Calculated properties

(10-10) Mg2Cu3P surface (space group P63/mmc, #194), 12.9 Å film / DFT-HSE06 (remark: doubtful: it includes the strain energy of another functional's geometry) / surface energy: 1.02 J/m2